First-principles data

1. RbMg4Sb3 (space group P4/mmm), at 2 GPa: r2SCAN meta-GGA lowest optical phonon at the zone centre (negative if imaginary) 56.41 cm⁻¹
2. Cs2BiOF5 (space group I4mm): r2SCAN meta-GGA lowest optical phonon at the zone centre (negative if imaginary) 40.68 cm⁻¹, mean electronic relative permittivity 2.221, long-wavelength refractive index (mean over directions) 1.490, birefringence (extraordinary less ordinary index) 0.034
3. B19 TiPd (space group Pmma), +2.4% biaxial strain parallel to (100): HSE06 hybrid DFT lowest optical phonon at the zone centre (negative if imaginary) 73.14 cm⁻¹
4. B5AlP4As2 (space group P3m1): PET-MAD-S 1.6 (machine-learned potential) lowest optical phonon at the zone centre (negative if imaginary) 80.59 cm⁻¹
5. tetragonal CoPt₄Ni (space group P4/mmm), uniaxial strain ∥ [100]: +2.25%, transverse dimensions constant: r2SCAN meta-GGA lowest optical phonon at the zone centre (negative if imaginary) 33.92 cm⁻¹
6. PbCdSnS3 (space group P3m1), +0.75% biaxial strain in the (0001) plane: DFT (PBEsol) lowest optical phonon at the zone centre (negative if imaginary) 54.33 cm⁻¹
7. tetragonal ZnMg₂ (space group I4/mcm): PET-OMat-S (machine-learned potential) lowest optical phonon at the zone centre (negative if imaginary) 101.0 cm⁻¹
8. cubic AgSn₂ (space group Fm-3m), +1.6% biaxial strain parallel to (111): r2SCAN meta-GGA lowest optical phonon at the zone centre (negative if imaginary) 79.52 cm⁻¹
9. Al2AsSb (space group P3m1): MACE-MPA-0 (machine-learned potential) lowest optical phonon at the zone centre (negative if imaginary) 64.25 cm⁻¹
10. tetragonal Ni₂AuIn (space group P4/mmm): PET-OMat-S (machine-learned potential) lowest optical phonon at the zone centre (negative if imaginary) 91.96 cm⁻¹
11. cadmium silicon diphosphide chalcopyrite, uniaxial strain ∥ [100]: +1.5%: PET-OMAD-S (machine-learned potential) lowest optical phonon at the zone centre (negative if imaginary) 62.36 cm⁻¹
12. AlB2N3 (space group P-4m2), at 4.5 GPa: DFT (PBEsol) lowest optical phonon at the zone centre (negative if imaginary) 186.3 cm⁻¹
13. trigonal LaScNi₂Sn₂ (space group P-3m1), shear strain of +0.75% between the [11-20] and [0001] directions: r2SCAN meta-GGA lowest optical phonon at the zone centre (negative if imaginary) 89.71 cm⁻¹
14. tetragonal HfTiNbN₃ (space group I4mm), at 1.5 GPa: r2SCAN meta-GGA lowest optical phonon at the zone centre (negative if imaginary) 129.2 cm⁻¹
15. orthorhombic Mg₄NiRh (space group Cmmm), -3% biaxial strain parallel to (010): HSE06 hybrid DFT lowest optical phonon at the zone centre (negative if imaginary) 144.7 cm⁻¹
16. tetragonal In₄GaP₅ (space group I-4): PET-OMat-S (machine-learned potential) lowest optical phonon at the zone centre (negative if imaginary) 76.29 cm⁻¹, mean lattice thermal conductivity at 300 K 35.56 W/(m K), lattice thermal conductivity across the c axis at 300 K 35.88 W/(m K), lattice thermal conductivity along the c axis at 300 K 34.93 W/(m K), mean lattice thermal conductivity at 300 K with a single isotope of each element 35.92 W/(m K)
17. tetragonal CsAgTe (space group P4/nmm): r2SCAN meta-GGA lowest optical phonon at the zone centre (negative if imaginary) 21.04 cm⁻¹
18. InSbS3 (space group Cmc21): r2SCAN+D3(BJ) lowest optical phonon at the zone centre (negative if imaginary) 29.86 cm⁻¹
19. tetragonal SrHfCuAs₂ (space group I-4m2): PET-OMat-S (machine-learned potential) lowest optical phonon at the zone centre (negative if imaginary) 72.04 cm⁻¹
20. trigonal GaAl₃N₂As₂ (space group P3m1): DFT (PBEsol) lowest optical phonon at the zone centre (negative if imaginary) 54.34 cm⁻¹
21. LiLuNiSn (space group F-43m), +2% biaxial strain in the (001) plane: DFT (PBEsol) lowest optical phonon at the zone centre (negative if imaginary) 136.6 cm⁻¹
22. cubic Co₃PtN (space group Pm-3m): r2SCAN meta-GGA lowest optical phonon at the zone centre (negative if imaginary) 129.3 cm⁻¹
23. tetragonal CaRhNiSi₂ (space group I-4m2), uniaxial strain ∥ [110]: +2.4%, transverse dimensions constant: SevenNet-l3i5 (machine-learned potential) lowest optical phonon at the zone centre (negative if imaginary) 122.2 cm⁻¹
24. trigonal In₂GaN₂As (space group P3m1), shear strain of +4.5% between the [1-100] and [11-20] directions: r2SCAN meta-GGA lowest optical phonon at the zone centre (negative if imaginary) 58.31 cm⁻¹
25. GaAl4N2P3 (space group I-4m2), +0.8% biaxial strain in the (001) plane: DFT (PBEsol) lowest optical phonon at the zone centre (negative if imaginary) 88.63 cm⁻¹
26. tetragonal SrHg₂Ge₂ (space group I4/mmm): rev-vdW-DF2 lowest optical phonon at the zone centre (negative if imaginary) -28.83 cm⁻¹
27. monoclinic LaThN₂I (space group P2₁/m), at 3 GPa: r2SCAN meta-GGA lowest optical phonon at the zone centre (negative if imaginary) 45.13 cm⁻¹
28. tetragonal Ti₃Fe₂Zn (space group P4/mmm), at 2.5 GPa: SevenNet-l3i5 (machine-learned potential) lowest optical phonon at the zone centre (negative if imaginary) 95.97 cm⁻¹
29. MgBeSn2P2As2 (space group P1): DFT (PBEsol) lowest optical phonon at the zone centre (negative if imaginary) 73.26 cm⁻¹
30. monoclinic Cu₂HgGeS₂Te₂ (space group C2), +1% biaxial strain parallel to (010): PET-OMat-S (machine-learned potential) lowest optical phonon at the zone centre (negative if imaginary) 37.91 cm⁻¹
31. cubic RbK₂P (space group Fm-3m): DFT-LDA lowest optical phonon at the zone centre (negative if imaginary) 77.46 cm⁻¹
32. orthorhombic Sr₂TaNO₃ (space group Cmcm), -3.6% biaxial strain parallel to (010): DFT (PBEsol) lowest optical phonon at the zone centre (negative if imaginary) -52.96 cm⁻¹